DFT results

[r2SCAN on r2SCAN+rVV10 geometries] isolated slab with 8 metal-atom layers built from bulk Fm-3m ZrO2 in the (111) orientation, unpassivated, symmetry enforced (remark: not checked against measurements): energy of the parent bulk crystal relative to the bulk monoclinic (P21/c) phase = 167.6 meV per cation